Within r2SCAN meta-GGA, Lu2AsN2 (I4/mmm) (at 2 GPa) (remark: doubtful) is found to have a lattice parameter c of 13.04 Å.
Al2Fe4Mg3 (P-1, no. 2) was studied in DFT (PBE), where its ΔEf equals -0.05 eV/atom.